Simulation summary

At the PBEsol level, the Mo monomer on a monolayer of Zn strained pseudomorphically to Cu(100) (remark: the same calculation in r2SCAN+rVV10 missed its lab check on metal adatoms; the adatom is metastable, as it's lower once it enters or rearranges the surface; the adatom is partly embedded, or the surface buckles under it; the added element's arrangement is assumed) shows an energy change on adsorbing an isolated atom on the surface (negative if bound) of -3.105 eV.